First-principles data

## PbUBr₆ [No. 15]
r²SCAN+rVV10 results
nearest neighbours (U–Br): 2.77 Å
nearest neighbours (Pb–Br): 2.98 Å